Computed values

formula, case, method, remark, "lowest one-hop vacancy diffusion barrier, q = +2 [eV]"
an O vacancy in amorphous In-Al-Zn oxide (In:Al:Zn = 3:1:2), mean over 6 sites with 3 In + 1 Zn around the O site, HSE06 hybrid DFT, a learned potential made the glass; not checked against measurements, 0.65